## gas-phase dissociation TiCpF2⁻ → TiF2⁻ + Cp
ωB97M-V//ωB97X-D3(BJ) results
remark: not checked against measurements; a ground state's spin is unsure
fragmentation energy at 0 K: 3.64 eV

## bond cleavage in isolated Ta(SiH₃)Cl₄⁻ giving TaCl₄ + SiH₃⁻
ωB97M-V//ωB97X-D3(BJ) results
remark: not checked against measurements
fragmentation energy at 0 K: 2.91 eV

## gas-phase dissociation MoMeF⁻ → MoF + CH3⁻
ωB97M-V//ωB97X-D3(BJ) results
remark: not checked against measurements; a ground state's spin is unsure
fragmentation energy at 0 K: 3.31 eV

## gas-phase cleavage of the parent ion SiF₂Br⁺ into the fragment ion SiF₂⁺ and atomic Br
ωB97M-V//ωB97X-D3(BJ) results
remark: not checked against measurements
fragmentation energy at 0 K: 4.18 eV

## Mo(CO)₄(N₂)⁺ + CO dissociation channel of isolated Mo(CO)₅(N₂)⁺
ωB97M-V//ωB97X-D3(BJ) results
remark: not checked against measurements; far from the other functionals
fragmentation energy at 0 K: 1.44 eV

## gas-phase dissociation SiBr(OMe)3⁻ → Si(OMe)3 + Br⁻
ωB97M-V//ωB97X-D3(BJ) results
remark: not checked against measurements; the ion is at best metastable
fragmentation energy at 0 K: 0.72 eV

## the gas-phase dissociation MoO2(NMe2)⁻ → MoO2⁻ + NMe2
ωB97M-V//ωB97X-D3(BJ) results
remark: not checked against measurements
fragmentation energy at 0 K: 3.36 eV

## gas-phase dissociation ZrF4(NMe3)⁻ → ZrF3(NMe3) + F⁻
ωB97M-V//ωB97X-D3(BJ) results
remark: not checked against measurements; the ion is at best metastable; a dipole-bound anion wouldn't show in this basis
fragmentation energy at 0 K: 3.30 eV

## gas-phase dissociation SiF2(OSiMe3)⁻ → SiF(OSiMe3)⁻ + F
ωB97M-V//ωB97X-D3(BJ) results
remark: not checked against measurements
fragmentation energy at 0 K: 6.60 eV

## gas-phase cleavage of the parent ion AlF₃⁺ into the fragment ion AlF₂⁺ and atomic F
ωB97M-V//ωB97X-D3(BJ) results
remark: not checked against measurements; unsure, as CCSD(T) disagrees
fragmentation energy at 0 K: 1.06 eV

## Ir(PF₃) + CO⁺ product channel in the gas-phase dissociation of Ir(CO)(PF₃)⁺
ωB97M-V//ωB97X-D3(BJ) results
remark: not checked against measurements; includes a large, rough spin-orbit shift
fragmentation energy at 0 K: 7.95 eV

## gas-phase dissociation InH2Ph⁺ → InH2 + Ph⁺
ωB97M-V//ωB97X-D3(BJ) results
remark: not checked against measurements
fragmentation energy at 0 K: 2.75 eV

## gas-phase dissociation Nb(NtBu)F⁺ → NbF + NtBu⁺ (rearranged)
ωB97M-V//ωB97X-D3(BJ) results
remark: not checked against measurements
fragmentation energy at 0 K: 4.40 eV

## the gas-phase dissociation GeMe2Br2⁻ → GeMe2Br⁻ + Br
ωB97M-V//ωB97X-D3(BJ) results
remark: not checked against measurements
fragmentation energy at 0 K: 2.36 eV

## gas-phase cleavage of the parent ion RhClBr⁺ into the fragment ion RhCl⁺ and atomic Br
ωB97M-V//ωB97X-D3(BJ) results
remark: not checked against measurements; a ground state's spin is unsure
fragmentation energy at 0 K: 1.52 eV

## the gas-phase dissociation PMe3⁺ → PMe2⁺ + CH3
ωB97M-V//ωB97X-D3(BJ) results
remark: not checked against measurements
fragmentation energy at 0 K: 3.12 eV

## gas-phase cleavage of the parent ion TaF₄Cl⁺ into the fragment ion TaF₃Cl⁺ and atomic F
ωB97M-V//ωB97X-D3(BJ) results
remark: not checked against measurements
fragmentation energy at 0 K: 2.07 eV

## gas-phase cleavage of the parent ion RhOCl₂⁺ into the fragment ion RhOCl⁺ and atomic Cl
ωB97M-V//ωB97X-D3(BJ) results
remark: not checked against measurements; a ground state's spin is unsure
fragmentation energy at 0 K: 2.04 eV

## gas-phase dissociation IrCp(cod)⁺ → IrCp + cod⁺, cod: 1,5-cyclooctadiene
ωB97M-V//ωB97X-D3(BJ) results
remark: not checked against measurements
fragmentation energy at 0 K: 6.99 eV

## bond cleavage in isolated WO₂(NH₂)₂⁻ giving WO₂(NH₂) + NH₂⁻
ωB97M-V//ωB97X-D3(BJ) results
remark: not checked against measurements
fragmentation energy at 0 K: 4.35 eV

## the gas-phase dissociation CF2=CFCH=CH2⁺ → C2F3⁺ + C2H3, parent molecule: 1,1,2-trifluoro-1,3-butadiene
ωB97M-V//ωB97X-D3(BJ) results
remark: not checked against measurements; a ground state's spin is unsure
fragmentation energy at 0 K: 6.49 eV

## gas-phase dissociation Si(O)HMe⁺ → Si(O)H + CH3⁺
ωB97M-V//ωB97X-D3(BJ) results
remark: not checked against measurements; the ion is at best metastable
fragmentation energy at 0 K: 3.49 eV

## Mo(CO)₃⁻ + PH₃ dissociation channel of gas-phase Mo(CO)₃(PH₃)⁻
ωB97M-V//ωB97X-D3(BJ) results
remark: not checked against measurements
fragmentation energy at 0 K: 1.19 eV

## the gas-phase dissociation SiEt⁻ → Si + C2H5⁻
ωB97M-V//ωB97X-D3(BJ) results
remark: not checked against measurements
fragmentation energy at 0 K: 3.84 eV

## gas-phase dissociation RhCp(PH3)⁺ → RhCp + PH3⁺
ωB97M-V//ωB97X-D3(BJ) results
remark: not checked against measurements
fragmentation energy at 0 K: 5.13 eV

## ZnCl + GeH₃⁺ product channel in the gas-phase dissociation of Zn(GeH₃)Cl⁺
ωB97M-V//ωB97X-D3(BJ) results
remark: not checked against measurements
fragmentation energy at 0 K: 1.12 eV

## gas-phase dissociation iBu⁺ (rearranged) → CH3CH(CH)CH3⁺ (rearranged) + H, parent molecule: isobutyl radical
ωB97M-V//ωB97X-D3(BJ) results
remark: not checked against measurements
fragmentation energy at 0 K: 3.76 eV

## dissociation of rearranged ZrH₃(SH)⁺ into ZrH₂(SH)⁺ and H in the gas phase
ωB97M-V//ωB97X-D3(BJ) results
remark: not checked against measurements
fragmentation energy at 0 K: 2.13 eV

## MoH₂Cl₃⁺(g) dissociating from its rearranged geometry to MoHCl₃(g) and H⁺(g)
ωB97M-V//ωB97X-D3(BJ) results
remark: not checked against measurements
fragmentation energy at 0 K: 6.88 eV

## gas-phase dissociation ZnEt2(NHMe2)⁻ (in loosely held pieces) → ZnEt(NHMe2)⁻ (as loosely held pieces) + C2H5
ωB97M-V//ωB97X-D3(BJ) results
remark: not checked against measurements; the ion is at best metastable; a dipole-bound anion wouldn't show in this basis
fragmentation energy at 0 K: 1.53 eV

## NiCl₂ + NH₃⁺ product channel in the gas-phase dissociation of NiCl₂(NH₃)⁺
ωB97M-V//ωB97X-D3(BJ) results
remark: not checked against measurements; a ground state's spin is unsure; spin-contaminated
fragmentation energy at 0 K: 1.42 eV

## gas-phase dissociation Hdmap⁺ → CH2NMe2⁺ + CH3CHOH, parent molecule: 1-dimethylamino-2-propanol
ωB97M-V//ωB97X-D3(BJ) results
remark: not checked against measurements
fragmentation energy at 0 K: 1.32 eV